Formula	Symmetry	Theory	Remark	Result	observed
InSb	P4/nmm	r2SCAN	-	volumetric mass density 6.55 g/cm³; formation energy with respect to competing phases 215 meV atom⁻¹; cohesive energy 2.51 eV atom⁻¹; DOS at the Fermi level 0.29 per eV per atom	InSb (F-43m): density 5.775 g/cm³ (298 K), cohesive energy 523 kJ/mol (298 K, enthalpy of atomization at 25 C)
NaMnF4	P2/c	r²SCAN+U+rVV10	the magnetic order is undecided	magnetization M 0.67 μB/atom	-
potassium triselenide	Cmc21	HSEsol	-	theoretical bandgap energy 1.51 eV	-
NaLaMgSb2	P21/m	HSE06	-	theoretical bandgap energy 1.17 eV	-